Simulation summary

1. clean In2O3(111) (bixbyite, space group Ia-3), F atom (bonded to 2 In of the surface) of reacted SiF4 (split into F3Si (on O) and F (on In)), surface coverage 0.56 nm⁻²: HSE06 ΔSCF on r2SCAN+rVV10 geometries (remark: its lab check passed, but had no case like this; other products may be lower) F 1s binding energy (referenced to the vacuum level of the adsorbate-free surface, calibrated to one measured line) 688.56 eV
2. bare Cu(110) surface, reaction SiH2Cl2 → SiH2Cl* + Cl* (dissociative adsorption), lateral cell area of 1.08 nm²: RPBE//r2SCAN+rVV10 (remark: r2SCAN+rVV10 missed its lab check on barriers; a lower path may exist) surface reaction barrier from the adsorbed reactant, E_act 0.05 eV, transition-state energy relative to the separated reactants 0.42 eV, overall activation energy, largest rise from any state to a later one 0.42 eV
3. Rh thermal ALD on Rh(211) with an (EtCp)Rh(cod)–NH3 pulse sequence, doses: 10 Pa for 2 s then 100 Pa for 10 s, with 5 s purges, cod: 1,5-cyclooctadiene: a mean-field microkinetic model on rev-vdW-DF2 (worse than guessing on published processes) (remark: this model missed its lab check; every site acts as a step edge in the model; the precursor already loosens a ligand as it lands; the model has no sink for the precursor's carbon, so any that stays limits growth; self-limited growth) net number of Rh atoms deposited per unit area per cycle at 400 °C 1.1 atoms/nm²
4. monoclinic (P21/c) Hf0.25Zr0.75O2 with Si on 6.25% of the cation sites, stress-free, one quasi-random Zr23Hf7Si2O64 cell: HSE (remark: not checked against measurements) shortest pseudocubic lattice parameter 5.129 angstrom, intermediate pseudocubic lattice constant 5.172 angstrom, largest pseudocubic lattice parameter 5.358 angstrom